1. YSrNO [P4/mmm]: SevenNet-0 (machine-learned potential) bulk modulus 109 GPa
2. MoMn2Al [Fm-3m], -4.5% biaxial strain in the (001) plane: DFT-r2SCAN (remark: doubtful) near-Fermi-level density of states (DOS, window half-width ≈ 0.2 eV) 0.485 states/eV per atom, Fermi velocity averaged over the Fermi surface 2.977 10⁵ m/s, spin polarisation near the Fermi level -17.34 %, maximum atom-resolved spin moment 3.371 μB, E_strain 24.61 meV atom⁻¹, ⟨σ∥⟩ (tension positive) -5.566 GPa
3. La₆As₂PSb₃ [C2/m]: MACE-MPA-0 (machine-learned potential) formation energy from the elements -1.41 eV atom⁻¹
4. HgRhNiIn intermetallic [F4̄3m]: WC formation energy from the elements -0.14 eV atom⁻¹
5. indium phosphide, -2.25% biaxial (110) strain at constant perpendicular cell length: TM theoretical minimum direct energy gap 1.025 eV [measured: unstrained InP (F-43m): band gap = 1.35 eV (300 K)]
6. HfFe₅ intermetallic [F4̄3m], under 2.5 GPa: DFT-r2SCAN unit-cell edge length a 6.806 angstrom, crystal density 9.645 g/cm³, mean NN distance 2.539 angstrom, minimum first-shell distance around Hf 2.822 angstrom, longest Hf–X distance (X = first-shell neighbor) 2.947 angstrom, ΔV/V -1.413 %
7. bismuth copper oxytelluride [P4/nmm]: DFT-PBEsol bulk modulus 78 GPa
8. In₂NAs [P3m1]: DFT-PBEsol (remark: without LO-TO splitting) ω_max(Γ) 506 cm⁻¹
9. Sc2SeI4 [I4/mmm]: optB88-vdW formation energy from the elements -0.52 eV atom⁻¹
10. ordered Mg₀.₄Cd₀.₄Hg₀.₂Te [R3m], (0001) in-plane biaxial strain of -2.4%: GW (G₀W₀@r2SCAN) theoretical minimum direct energy gap 1.484 eV
11. Nb₃Zn₂ intermetallic [I4/mmm]: MACE-MPA-0 (machine-learned potential) bulk modulus 128 GPa
12. KPtO6I [P312], +1.5% biaxial strain in the (11-20) plane: MACE-MPA-0+D3(BJ) (machine-learned potential) E_strain 2.004 meV atom⁻¹, ⟨σ∥⟩ (tension positive) 1.346 GPa
13. LiAt [F-43m]: DFT-HSE06 average volume per atom 36.2 A^3/atom
14. vanadium ruthenium cobalt silicide VRuCoSi₃ [R3m]: N12 formation energy from the elements -0.42 eV atom⁻¹
15. radium strontium selenide RaSrSe₂ [R3̄m]: PET-MAD-S 1.6 (machine-learned potential) polycrystalline shear modulus in the Voigt-Reuss-Hill approximation 24.74 GPa, Hill Young's modulus EH 60.97 GPa, elastic constant C11 68.50 GPa, elastic constant C12 20.17 GPa, elastic constant C13 25.17 GPa, elastic constant C33 63.54 GPa
16. CsZn2BO3Cl2 [R32]: SevenNet-0 (machine-learned potential) polycrystalline shear modulus in the Voigt-Reuss-Hill approximation 11.12 GPa, Hill Young's modulus EH 29.60 GPa, elastic constant C11 73.95 GPa, elastic constant C12 32.59 GPa, elastic constant C13 17.50 GPa, elastic constant C33 25.74 GPa